Computed values

compound	symmetry	case	method	remark	result
Li₅AgCu₄	Cmmm, No. 65	-	r2SCAN	-	density of states N(E) averaged over approximately E_F ± 0.2 eV 0.299 states/eV per atom
Ni₆In₂N	Fm3̄m, No. 225	-	PET-OMAD-S (machine-learned potential)	-	G_VRH 46.53 GPa; Young's modulus (Voigt–Reuss–Hill average) 127.4 GPa; C11 194.9 GPa; C12 146.2 GPa; C44 71.65 GPa; polycrystalline Poisson's ratio ν (Hill average) 0.369
SnSi5	I-4m2	-	PET-OMAD-S (machine-learned potential)	without LO-TO splitting	ω_max(Γ) 472 cm^-1
Hf₄ZrS₉Te	P3m1, No. 156	+1.5% [112̄0] uniaxial strain	rVV10	-	mean atomic volume 24 A^3/atom